Within r2SCAN+rVV10, KGdGeS4 (P21) (temperature: 300 K) is found to have a lattice thermal conductivity of 1.1 W/m·K, an isotopically pure lattice thermal conductivity of 1.1 W/m·K, a κ_ph with boundary scattering for 100 nm grains of 0.86 W/m·K, a lattice thermal diffusivity of 0.72 mm²/s, a C_V/V of 1.51 MJ/(m³ K) and a specific-heat-weighted anharmonic phonon linewidth in percent of frequency of 3.0.
Within DFT (r2SCAN), Ho2Zn(SO4)2(TeO3)2 (P-1) (temperature: 300 K) is found to have a lattice thermal conductivity of 1.6 W/m·K, an isotopically pure lattice thermal conductivity of 1.6 W/m·K, a κ_ph with boundary scattering for 100 nm grains of 1.3 W/m·K, a lattice thermal diffusivity of 0.72 mm²/s, a C_V/V of 2.19 MJ/(m³ K) and a specific-heat-weighted anharmonic phonon linewidth in percent of frequency of 3.4.
CrSb2S6 (C2/m) (temperature: 300 K) was studied in r2SCAN+rVV10 (remark: metallic, and in good metals electrons carry most of the heat; the lattice part leaves out scattering by electrons, so may be too high), where its a-axis lattice thermal conductivity equals 5.0 W/m·K, its κ_ph ∥ b equals 11 W/m·K and its LTC along the c-axis equals 4.0 W/m·K.
Ga2CrMoO6 (C2/c) (temperature: 300 K) was studied in r2SCAN+U, where its lattice thermal conductivity equals 25 W/m·K, its isotopically pure lattice thermal conductivity equals 26 W/m·K, its κ_ph with boundary scattering for 100 nm grains equals 11 W/m·K, its lattice thermal diffusivity equals 9.5 mm²/s, its C_V/V equals 2.69 MJ/(m³ K) and its specific-heat-weighted anharmonic phonon linewidth in percent of frequency equals 0.59.
ZnV3O8 (Iba2) (temperature: 600 K) was studied in r2SCAN+U, where its a-axis lattice thermal conductivity equals 1.4 W/m·K, its κ_ph ∥ b equals 1.5 W/m·K and its LTC along the c-axis equals 1.6 W/m·K.
Within r2SCAN+U, Zn2FeCr3O8 (R-3m) (at 300 K) is found to have an a-axis lattice thermal conductivity of 34 W/m·K, a κ_ph ∥ b of 34 W/m·K and a LTC along the c-axis of 33 W/m·K.
β-lithium beryllium silicate (temperature: 600 K) was studied in DFT (r2SCAN), where its lattice thermal conductivity equals 12 W/m·K, its isotopically pure lattice thermal conductivity equals 12 W/m·K, its κ_ph with boundary scattering for 100 nm grains equals 8.5 W/m·K, its lattice thermal diffusivity equals 2.8 mm²/s, its C_V/V equals 4.06 MJ/(m³ K) and its specific-heat-weighted anharmonic phonon linewidth in percent of frequency equals 2.0.
Within DFT (r2SCAN), SrMg2O3 (Immm) (temperature: 300 K) is found to have a lattice thermal conductivity of 11 W/m·K, an isotopically pure lattice thermal conductivity of 11 W/m·K, a κ_ph with boundary scattering for 100 nm grains of 7.4 W/m·K, a lattice thermal diffusivity of 4.2 mm²/s, a C_V/V of 2.66 MJ/(m³ K) and a specific-heat-weighted anharmonic phonon linewidth in percent of frequency of 1.9.
Within DFT (r2SCAN), GaCrV3Se8 (R3m) (temperature: 300 K) is found to have an a-axis lattice thermal conductivity of 5.9 W/m·K, a κ_ph ∥ b of 5.9 W/m·K and a LTC along the c-axis of 5.9 W/m·K.
Within r2SCAN+rVV10, TiSnO3 (P21/m) (temperature: 300 K) is found to have a lattice thermal conductivity of 3.7 W/m·K, an isotopically pure lattice thermal conductivity of 3.7 W/m·K, a κ_ph with boundary scattering for 100 nm grains of 2.9 W/m·K, a lattice thermal diffusivity of 1.6 mm²/s, a C_V/V of 2.31 MJ/(m³ K) and a specific-heat-weighted anharmonic phonon linewidth in percent of frequency of 4.4.
Within r2SCAN+rVV10, Mg2SiSe4 (I-42m) (temperature: 300 K) is found to have a lattice thermal conductivity of 4.4 W/m·K, an isotopically pure lattice thermal conductivity of 4.5 W/m·K, a κ_ph with boundary scattering for 100 nm grains of 2.8 W/m·K, a lattice thermal diffusivity of 3.1 mm²/s, a C_V/V of 1.41 MJ/(m³ K) and a specific-heat-weighted anharmonic phonon linewidth in percent of frequency of 1.2.
Within DFT (r2SCAN), Ba2CaC6O6N6 (R-3) (temperature: 600 K) is found to have a lattice thermal conductivity of 1.4 W/m·K, an isotopically pure lattice thermal conductivity of 1.5 W/m·K, a κ_ph with boundary scattering for 100 nm grains of 1.3 W/m·K, a lattice thermal diffusivity of 0.55 mm²/s, a C_V/V of 2.63 MJ/(m³ K) and a specific-heat-weighted anharmonic phonon linewidth in percent of frequency of 5.0.